NaBa5Pd2 (Immm)
functional: r2SCAN
barium 5p occupation number per atom: 6.0
EF-referenced center of mass of the occupied Ba 5p partial DOS: -14.47 eV
palladium 4d occupation number per atom: 9.7
EF-referenced center of mass of the occupied Pd 4d partial DOS: -2.83 eV

C₁₀H₁₀CoI (No. 63)
functional: r2SCAN+rVV10 shifted to the HSE06 gap
n(0): 1.88
high-frequency relative permittivity: 3.53
refractive index at 589 nm: 1.94
long-wavelength Δn: 0.246
birefringence (λ = 589 nm): 0.336
Abbe number: 15